Crystal & Space group & System & Functional & Remark & Result \\
\hline
(110) AgCu$_{6}$ surface & Immm & 4.2 Å thick film & SG4 & - & theoretical E$_{g}$ 0.00 eV \\
(010) Bi$_{3}$SbTe$_{6}$ surface & P2$_{1}$/m & 4.3 Å thick film & hybrid DFT (HSE06) & - & theoretical direct gap E$_{g}$,dir 1.720 eV \\
MgAg3Ga3 & R-3 & neutral Ag vacancy, 28-atom cell & r2SCAN+D4 & - & density of states within about 0.4 eV of the Fermi energy 0.255 states/eV per atom \\
CoAl$_{3}$ & P$\bar{3}$m1 & - & DFT-PBEsol & - & V/N 14.0 Å³ per atom \\
ZrCo$_{2}$As$_{2}$ & P4/nmm & - & DFT-PBEsol & without LO-TO splitting & highest Γ-point phonon frequency 350 cm⁻¹ \\
USiS & P4/nmm & - & r2SCAN+SOC & - & density of states within about 0.2 eV of the Fermi energy 0.614 states/eV per atom; largest on-site spin moment 1.686 μ_B; maximum magnitude of the site-projected orbital moment 1.396 μ_B \\
(11$\bar{2}$0) MgTi$_{5}$ surface & P$\bar{6}$m2 & 4.4 Å thick film & DFT-PBEsol & - & density of states within about 0.2 eV of the Fermi energy 1.686 states/eV per atom \\
V$_{14}$PdIr & Pm$\bar{3}$m & - & DFT (LDA) & doubtful: it includes the strain energy of another functional's geometry & ΔE$_{mix}$ vs. Im$\bar{3}$m V$_{7}$Ir and Im$\bar{3}$m V$_{7}$Pd -3.082 meV per atom \\
FeSi & Pm$\bar{3}$m & $\mathrm{Pb_{Si}}$, 1 in every 16 substituted & r2SCAN-L & doubtful: it includes the strain energy of another functional's geometry & substitutional energy 5.09 eV \\
Ba2MgAu4Si3 & P-4m2 & - & DFT-PBEsol & - & density of states within about 0.4 eV of the Fermi energy 0.422 states/eV per atom \\
ZrNbAlC & P$\bar{6}$m2 & neutral $\mathrm{H_{i}}$, periodic cell with 32 atoms & DFT (r2SCAN) & - & max. displacement of host atoms 0.113 Å \\
PdNiSn$_{4}$ & P2$_{1}$/c & - & DFT (LDA) & doubtful: it includes the strain energy of another functional's geometry & E$_{f}$ -0.23 eV atom⁻¹ \\
(100) ScPtPdZn surface & I$\bar{4}$m2 & 4.1 Å thick film & DFT-PBEsol & - & surface energy σ 1.59 J m⁻² \\
Ti2RhS4 & C2/m & (110) surface, 9.7 Å film & DFT (r2SCAN) & - & surface energy σ 0.79 J m⁻² \\
Cd$_{3}$HgZn$_{2}$S$_{6}$ & P3m1 & $\mathrm{Al_{Cd}}$ (site 1 of 3), 1 in every 12 substituted & DFT (r2SCAN) & - & lattice parameter a 4.019 Å; lattice constant c 20.02 Å; mean dopant–neighbour distance over the 4 closest atoms 2.287 Å; volumetric strain based on volume per atom -0.508 % \\
(100) KNa$_{2}$VO$_{4}$ surface & I$\bar{4}$2m & 11.5 Å thick film & HSE03 & - & theoretical direct gap E$_{g}$,dir 4.830 eV \\
(001) NbMn$_{4}$P$_{2}$ surface & P4$_{2}$/mnm & 7.2 Å thick film & r2SCAN+rVV10 & doubtful: it includes the strain energy of another functional's geometry & surface energy σ 3.20 J m⁻² \\
NbMo2ReS8 & No. 25 & neutral molybdenum self-interstitial, 24-atom cell, chemical potentials of the pure elements & rVV10 & doubtful: the cells may differ in a second way, such as a distortion that only some of them made, so their differences needn't come from the stated change & energy of formation 0.69 eV \\
Ba$_{2}$AgB$_{2}$O$_{6}$ & C2/m & neutral $\mathrm{V_{O}}$ (site 1 of 2), periodic cell with 66 atoms & DFT (r2SCAN) & - & average outward movement of the atoms coordinating the defect site 0.369 Å; max. displacement of host atoms 0.508 Å \\
(10$\bar{1}$0) Zr$_{2}$Si surface & P$\bar{6}$2m & 19.0 Å thick film & HSEsol & - & E$_{vac}$ − E$_{F}$ 3.61 eV \\
In$_{2}$Ga$_{3}$BAs$_{6}$ & Pmm2 & neutral $\mathrm{V_{In}}$ (site 1 of 2), 24 atoms per supercell, pure elements as reference & DFT-PBEsol & - & energy of formation 2.08 eV \\
(11$\bar{2}$0) NiB$_{4}$ surface & R$\bar{3}$m & 10.1 Å thick film & DFT (r2SCAN) & - & density of states within about 0.2 eV of the Fermi energy 0.212 states/eV per atom \\
Hf4ZrS8Te2 & - & Cl substituting for S (site 2 of 4) in a sheet, 1 in 24 & DFT (r2SCAN) & - & substitutional energy -0.11 eV \\
(010) CuPS surface & Pnma & 5.3 Å thick film & hybrid DFT (HSE06) & - & theoretical E$_{g}$ 2.11 eV \\